dissociation of CoO2⁻ into CoO and O⁻ in the gas phase
functional: ωB97M-V//ωB97X-D3(BJ)
remark: not checked against measurements
dissociation energy at 0 K: 5.05 eV

the reaction WOF4* → WOF3* + F* on W(110)
functional: optB88-vdW//rev-vdW-DF2
remark: this method puts whole depositions too far uphill
reaction energy (each species adsorbed separately): -0.76 eV

gas-phase dissociative ionization e⁻ + GeCl3(NHtBu) → GeCl3 + NHtBu⁺ (rearranged) + 2 e⁻
functional: r2SCAN-D4//ωB97X-D3(BJ)
remark: not checked against measurements
thermochemical threshold energy at 0 K: 8.11 eV

bare NiSi(010), in the setting Pnma, whose b is the shortest axis, O atom (bonded to C, and to Si of the surface) of intact adsorbed COS, coverage 0.89 per nm²
functional: RPBE ΔSCF on r2SCAN+rVV10 geometries
remark: not checked against measurements; the thin slab distorts; the surface is metastable, as it has a lower form
core-level O 1s binding-energy shift (relative to O bonded to C in gaseous COS, after adding the adsorbate-free surface's work function): -3.98 eV

mixed adlayer of H2S, SH and H on sphalerite-structure ZnS(110), formed by adsorbing one molecule per top-layer Zn and dissociating a third of the molecules, band of the wag of SH2 bonded to Zn (mixed with the bend of SH bonded to Zn; rock of SH2 bonded to Zn; the higher in wavenumber of 2 such; one mode per cell), cell covering 1.2 square nanometres
functional: rev-vdW-DF2
harmonic wavenumber: 616 cm-1

asymmetric 35.4° grain boundary (1 -4 1)/(-11 -4 5) (Σ27) in fcc Ag
functional: PBEsol + Landauer transport
remark: the same calculation in r2SCAN missed its lab check
specific resistance: 0.176 fΩ m²
mean electron reflection probability: 13.3 %
Landauer conductance per area: 0.7557 ×10¹⁵ S/m²

anatase cell of 16 TiO2 units with 1 Al and 1 Sb occupying Ti positions, most stable configuration found, fully relaxed cell
functional: HSE06 on r2SCAN+rVV10 geometries
remark: the same calculation in r2SCAN+rVV10 missed its lab check; these methods wrongly put other TiO2 phases below rutile
energy relative to the rutile phase: -50.9 meV per formula unit

gaseous InBr3(OMe2), name: tribromo(dimethyl ether)indium
functional: ωB97M-V//ωB97X-D3(BJ)
Br 4p share of the orbital emptied by vertical ionization: 99 %
root-mean-square radius of the orbital emptied by vertical ionization: 1.9 Å

amorphous indium gallium zinc oxide with an atomic ratio of In:Ga:Zn = 2:1:1, Zn atom (bonded to 4 O at 1.89 to 2.05 Å), sample 7, generated by quenching, no defect introduced
functional: r2SCAN meta-GGA
remark: such values missed their lab check; a learned potential made the glass
quadrupole coupling C_Q of ⁶⁷Zn: 24.4 MHz
field-gradient asymmetry η: 0.51

an O vacancy with added F near the interface of amorphous SiO2 on amorphous InGaZnO4 (model 2), 1.3 Å into the amorphous InGaZnO4 from interface 2
functional: HISS
remark: one site in one model; not checked against measurements
binding energy (positive if bound) relative to a free F atom (Fermi level at the CBM of amorphous InGaZnO4): 5.32 eV

an isolated pair of neutral Ga and Rb atoms, lowest electronic state found, classical scattering by the repulsive part of the potential, by centre-of-mass energy
functional: scalar-relativistic r2SCAN
remark: not checked against measurements
momentum-transfer cross section (at 100 eV): 4.25 Å²
momentum-transfer cross section (at 300 eV): 2.55 Å²
momentum-transfer cross section (at 1000 eV): 1.40 Å²
momentum-transfer cross section (at 3000 eV): 0.734 Å²

Al3 Ni2 [P-3m1], C(i) defect, lowest-energy site, C coordinated by 1 Ni and 4 Al, C from CH4 with H2 as by-product
functional: r2SCAN+rVV10 on rescaled r2SCAN geometries
remark: not checked against measurements
solution energy (without zero-point energy): 4.14 eV
solution energy (with zero-point energy from r2SCAN): 3.58 eV

thermal-mode ALD Ru on Ru(10-11) (precursor: RuO4, co-reactant: SiH4), doses: 10 Pa for 2 s then 100 Pa for 10 s, with 5 s purges
functional: a mean-field microkinetic model on RPBE//rev-vdW-DF2 (worse than guessing on published processes)
remark: this model missed its lab check; no growth of Ru, with solid SiO2 favoured; that may be false, as this functional puts deposition too far uphill
net Ru growth per cycle (100 °C): 0.00 atoms/nm²
net Ru growth per cycle (200 °C): 0.00 atoms/nm²

wurtzite zinc monoxide [P6_3mc], Bi(Zn) defect, chemical potentials referenced to the elemental phases
functional: HSE06 hybrid DFT
remark: not checked against measurements
formation energy with Fermi level in mid gap: 1.77 eV
most stable charge with Fermi level in mid gap: 1 e
formation energy with Fermi level at valence band top (charge +1): 0.50 eV

homogeneous gas-phase protolytic reaction between SiH2I2 and HCOOH producing SiH2IOCHO and HI
functional: ωB97M-V//ωB97X-D3(BJ)
remark: this method missed its lab check on activation energies
activation enthalpy at 298 K (from separated reactants, singlet path): 61.4 kJ/mol

gas-phase EI fragmentation VCl3(NCO) + e⁻ → [VCl2(NCO)]⁺ + Cl + 2e⁻
functional: r2SCAN-D4//ωB97X-D3(BJ)
remark: not checked against measurements
thermochemical threshold energy at 0 K: 12.08 eV

a free-standing (011) film of 7 cation layers cut from polar orthorhombic (Pca21) ZrO2, polar axis c, bare
functional: r2SCAN+rVV10
remark: not checked against measurements
energy of the crystal that it was cut from relative to the bulk monoclinic (P21/c) phase: 34.8 meV per cation

Al(C2H5)2(acac) adsorbed on Al-terminated θ-CuAl2(001), acac: acetylacetonate
functional: detailed balance with unit sticking on rev-vdW-DF2
remark: this method missed its lab check on binding energies
log10 of the desorption rate constant in s⁻¹ (200 °C): -0.8
log10 of the desorption rate constant in s⁻¹ (300 °C): 2.9
log10 of the desorption rate constant in s⁻¹ (400 °C): 5.5

free-standing (010) slab of polar orthorhombic (Pca21) HfO2 with 6 cation layers, c as the polar axis, biaxial strain of -3%, no adsorbates
functional: r2SCAN+rVV10
remark: not checked against measurements
in-plane stress along the cell's 4.89 Å edge (of the equally strained bulk crystal, positive if tensile): -13.20 GPa
in-plane stress perpendicular to the cell's 4.89 Å edge (of the equally strained bulk crystal, positive if tensile): -14.33 GPa
in-plane shear stress magnitude along the cell's 4.89 Å edge (of the equally strained bulk crystal): 0.01 GPa
surface stress along the cell's 4.89 Å edge (positive if tensile): 3.95 N/m
surface stress perpendicular to the cell's 4.89 Å edge (positive if tensile): 5.20 N/m
magnitude of the shear surface stress along the cell's 4.89 Å edge: 0.01 N/m

diamond cubic elemental silicon [Fd-3m], S(Si)-Se(Si) associate, charge 0, atom: Si with 1 S at 2.30 Å and 3 Si at 2.33 to 2.35 Å, 2.3 Å from the defect
functional: HSE06 ΔSCF on r2SCAN geometries
remark: such values missed their lab check; one k-point can split like atoms by about 0.3 eV; the frozen core may make Si's shifts 10 to 20% too large; less sure, as charge may have moved towards the hole
core-level Si 2p binding-energy shift (relative to the perfect crystal): 0.31 eV

Si-N bond breaking by HF(aq) together with H3O⁺(aq) in a cluster model of polysilazane or H-rich silicon nitride (SiH2(NH2)-NHSiH3), associative reaction path, 1 M etchant as a preformed complex, 3 added explicit waters
functional: r2SCAN-D4/SMD//B3LYP-D4
remark: this method missed its lab check
Gibbs energy of the reactant complex relative to the separated reactants (25 °C): -19.0 kJ/mol
Gibbs energy of the first intermediate relative to the separated reactants (adduct, 25 °C): -23.6 kJ/mol
Gibbs energy of the second transition state relative to the separated reactants (4 H transfers, 25 °C): -13.3 kJ/mol
Gibbs energy of the second intermediate relative to the separated reactants (adduct, 25 °C): -57.1 kJ/mol
Gibbs energy of the third transition state relative to the separated reactants (Si-F forms and H transfer, 25 °C): -35.1 kJ/mol
Gibbs energy of the third intermediate relative to the separated reactants (adduct, 25 °C): -73.3 kJ/mol

HfO2 (monoclinic, (001) orientation) between TiN(111) electrode layers, Hf atom (bonded to 4 O at 2.02 to 2.34 Å and 1 Ti at 2.87 Å; 2.6 Å into the monoclinic HfO2(001) from the electrode's outer plane) in a stack
functional: r2SCAN meta-GGA
remark: one small model of the interface
Bader charge of Hf (ground state): 1.56 e
gain of electrons on the atom with a core hole (in the bands within about 1 eV of the Fermi level): 0.44

N on O's site in amorphous In-Ga-Zn oxide (In:Ga:Zn = 4:1:1), at an O site originally bonded to In at 2.07 Å, In at 2.10 Å, In at 2.23 Å, Fermi level at the conduction band minimum, against ½N2 and ½O2
functional: HSE06 hybrid DFT
remark: a learned potential made the glass; not checked against measurements, and a related check on crystals missed; a single hole may be bound too weakly; one site in one model
formation energy (charge 0): 4.71 eV

fluorine at the coincidence-lattice interface of iridium (111) with the nitrogen-terminated (111) face of TiN, solute substitution for Ir at a distance of 1.2 Å from the interface plane, one solute per 1.02 nm², 16:13 surface-cell coincidence, 13.9° rotation, strain on TiN 0.8% and 0.8%
functional: r2SCAN meta-GGA
remark: not checked against measurements; an idealized interface, with no sites tried inside the TiN; the solute relaxes over 1 Å off that site
segregation energy from a substitutional site in bulk Ir (negative if bound): -3.37 eV

(001)-(2×1) surface of Si0.5Ge0.5, hydrogen-terminated away from the reaction site, reaction SiHCl3(g) → SiHCl2* + Cl* (dissociative adsorption) at the two atoms of one dimer (bare Si and bare Si), cell cross-section 2.46 nm² parallel to the surface
functional: transition-state theory on HSE06-D3(BJ)//r2SCAN+rVV10
remark: r2SCAN+rVV10 missed its lab check on barriers; one random arrangement of the alloy
log10 of the rate of crossing the barrier in s⁻¹ (from the gas at 1 Torr, per free site, 400 °C): 3.1
log10 of the rate of crossing the barrier in s⁻¹ (from the gas at 1 Torr, per free site, 600 °C): 2.7
log10 of the rate of crossing the barrier in s⁻¹ (from the gas at 1 Torr, per free site, 800 °C): 2.5
log10 of the rate of crossing the barrier in s⁻¹ (from the gas at 1 Torr, per free site, 1000 °C): 2.4
log10 of the rate constant of crossing the barrier in s⁻¹ (from the adsorbed state, 400 °C): 10.0
log10 of the rate constant of crossing the barrier in s⁻¹ (from the adsorbed state, 600 °C): 10.4

half-Heusler LiInSn [F-43m], crystal structure from r2SCAN
functional: HSE06 + Boltzmann transport with a constant mean free path
remark: not checked against measurements; its Fermi surface is small, so slight doping could change this greatly
transverse orbital magnetoresistance Δρ/ρ (averaged over three axes, with field times mean free path at 100 T nm): 15 %
transverse orbital magnetoresistance Δρ/ρ (averaged over three axes, with field times mean free path at 1000 T nm): 540 %
longitudinal orbital magnetoresistance Δρ/ρ (averaged over three axes, with field times mean free path at 100 T nm): 12 %
longitudinal orbital magnetoresistance Δρ/ρ (averaged over three axes, with field times mean free path at 1000 T nm): 170 %

H2S adsorbed on GaN(10-10), with one NH2 on each top Ga and one H on each top N, coverage 1.01 per nm², intact
functional: rev-vdW-DF2//r2SCAN+rVV10
remark: not checked against measurements
adsorption energy (negative if bound): -0.35 eV

the reactant complex of the gas-phase protolysis Co(acac)2 + N2H4 → Co(NH2NH)(acac) + Hacac, quartet; Hacac: acetylacetone (enol), acac: acetylacetonate
functional: r2SCAN-D4//ωB97X-D3(BJ)
remark: not checked against measurements
enthalpy at 298 K relative to the separated reactants: -42.7 kJ/mol

dissociation of adsorbed SiI2 into SiI* and I* on Si-terminated TaSi2(10-12)
functional: optB88-vdW//rev-vdW-DF2
remark: not checked against measurements; the surface itself rearranges
reaction energy (each species adsorbed separately): -0.92 eV

diffusion of carbon in bulk rhodium
functional: DFT (PBEsol)
remark: the same calculation in r2SCAN missed its lab check
activation energy including any defect formation: 1.82 eV

Zn-for-Ti substitution at the (011) twin boundary of C54-TiSi2, 0.88 solute atoms per square nanometre, a-axis shortest, c-axis longest
functional: DFT (PBEsol)
remark: not checked against measurements
segregation energy from the same sort of site in bulk TiSi2 (negative if bound) (most stable site): -0.60 eV

pristine aluminum (111) substrate, Cl atom (bonded to 2 Al of the surface) of the adsorbed product of the step MoCl4* → MoCl3* + Cl* (earlier: MoCl5 dissociates at its bond to Cl), areal coverage of 0.91 per square nanometer
functional: RPBE ΔSCF on r2SCAN+rVV10 geometries
remark: not checked against measurements; the product may have lower forms
core-level Cl 2p3/2 binding-energy shift (relative to Cl bonded to H in gaseous HCl, after adding the adsorbate-free surface's work function): -4.30 eV